Simulation summary

Crystal  Symmetry  System  Functional  Remark  Result
β-cristobalite O₂Si  I4̄2d  neutral Si vacancy defect (VSi), simulation box of 24 atoms  r2SCAN+rVV10  -  net spin magnetization integrated over the cell 4 μB; highest spin magnetic moment among all atomic sites 0.741 μB
rocksalt NTi  Fm3̄m  -  GGA-PBE  -  D(E) averaged from about 0.2 eV below to about 0.2 eV above E_F 0.426 states/eV per atom; ⟨v_F⟩ 7.005 10⁵ m/s
Cs₃KO₆Pb₂  Pm  -  GGA-PBEsol  -  volumetric mass density 6.188 g/cm^3; mean nearest-neighbour (NN) spacing 2.354 Å; unit-cell parameter a 6.590 Å; cell parameter along the b axis 6.056 Å; cell parameter along the c axis 6.847 Å; β (conventional cell) 111.4 degrees
ordered Hf₀.₅Zr₀.₅C  R3̄m  -  GGA-PBEsol  -  ΔH_f -0.98 eV per atom
Bi₂GeTe₄  R3m  isolated sheet, layer count 1  rev-vdW-DF2  doubtful  electron affinity (EA) 4.42 eV
(110) MgPb₄S₆Sn surface  P2/m  thickness t = 10.8 Å  HSE  -  electron affinity (EA) 3.81 eV
HfMoN₂  P6̄m2  -  GGA-PBEsol  -  second-order elastic constant C13 224.1 GPa; second-order elastic constant C33 496.7 GPa; second-order elastic constant C44 118.2 GPa; ν_H 0.313; aggregate compressional wave velocity V_P 6.419 km/s; transverse sound velocity v_t of the polycrystalline aggregate 3.351 km/s
(112̄0) CCr₂Ga MAX phase surface  P6₃/mmc  thickness t = 4.3 Å  GGA-PBEsol  doubtful  D(E) averaged from about 0.2 eV below to about 0.2 eV above E_F 1.208 states/eV per atom